Computed values

Ti2Ag (I4/mmm) / DFT-PBEsol (remark: without LO-TO splitting) / top zone-centre optical mode 297 cm-1
Rh-Pt-Zn-Cd compound RhPtZnCd (Pmmm) / DFT-HSE06 (remark: without LO-TO splitting) / top zone-centre optical mode 235 cm-1
HfNb2Si2C5 (R3m) / DFT-r2SCAN (remark: without LO-TO splitting) / top zone-centre optical mode 826 cm-1
Fe-Pt-Ni compound FePtNi (I4mm) / DFT-HSE06 (remark: doubtful: it relaxed to a cell whose proportions differ from the given one's by over 8%; without LO-TO splitting) / top zone-centre optical mode 266 cm-1